Calculated properties

We ran DFT-PBEsol on TiMoAl2 intermetallic (I4/mmm) (remark: without LO-TO splitting) and found that its highest optical phonon frequency at Γ is 347 cm⁻¹.
When rhombohedral LaAlO3 (R-3c) (at 2 GPa) is calculated with DFT-PBEsol (remark: without LO-TO splitting), the highest optical phonon frequency at Γ is 766 cm⁻¹.